{"formula": "TaMo2B2", "sg": "P4/mbm", "case": "r2SCAN structure", "xc": "HSE", "areal ballistic conductance for transport normal to the (001) plane [×10¹⁵ S/m²]": 0.693, "areal ballistic conductance for transport normal to the (100) plane [×10¹⁵ S/m²]": 0.698, "areal ballistic conductance for transport normal to the (110) plane [×10¹⁵ S/m²]": 0.665, "areal ballistic conductance for transport normal to the (101) plane [×10¹⁵ S/m²]": 0.710, "areal ballistic conductance for transport normal to the (111) plane [×10¹⁵ S/m²]": 0.714}
{"formula": "reaction Ru(acac)3(g) + 4 SiH2I2(g) → RuSi(s) + SiI4(g) + 3 CH3CHO(g) + 2 CH3CCH(g) + 2 SiI2(g) + 3 CO(g) + 9/2 H2(g)", "case": "acac: acetylacetonate", "xc": "ωB97M(2) with measured sublimation enthalpies and rev-vdW-DF2's formation energy of the solid", "remark": "the same calculation in ωB97M-V missed its lab check", "heat of reaction at 298 K (ΔH) [eV]": 8.03}